Br6 Li1 Mn1 Ru1 (space group P312); r2SCAN+U (remark: the magnetic order is undecided); net magnetic moment μ: 0.0 μ_B/atom
Co1 H1 O2 (space group Pmn2₁); PBE0; net magnetic moment μ: 0.0 μ_B/atom
K1 Pt2 Sc1 Te6 (space group P-31m); r2SCAN+rVV10; net magnetic moment μ: 0.0 μ_B/atom
rhombohedral La2NiMnO6 (space group R-3); DFT (PBE); net magnetic moment μ: 0.5 μ_B/atom [expt.: La2NiMnO6 (double perovskite, P21/c): saturation moment per atom 0.496 μB (ceramic, low temperature)]
NaFe3(SO4)2(OH)6 (space group R-3m); r2SCAN meta-GGA (remark: the magnetic order is undecided); net magnetic moment μ: 0.2 μ_B/atom
Li1 Mg6 Mn1 O8 (space group P4/mmm); r2SCAN meta-GGA (remark: the magnetic order is undecided); net magnetic moment μ: 0.2 μ_B/atom
In1 S1 (space group Pnnm); DFT (PBE); net magnetic moment μ: 0.0 μ_B/atom
Hf2 O1 Se3 (space group P2₁/m); r2SCAN+rVV10; net magnetic moment μ: 0.0 μ_B/atom
La1 P2 Ru2 (space group I4/mmm); r2SCAN meta-GGA; net magnetic moment μ: 0.0 μ_B/atom
K2CaPbO4 (space group C2/m); r2SCAN meta-GGA; net magnetic moment μ: 0.0 μ_B/atom
TiMoAs (space group P-62m); r2SCAN meta-GGA; net magnetic moment μ: 0.0 μ_B/atom
Au1 Sn3 Sr1 (space group I4mm); r2SCAN meta-GGA; net magnetic moment μ: 0.0 μ_B/atom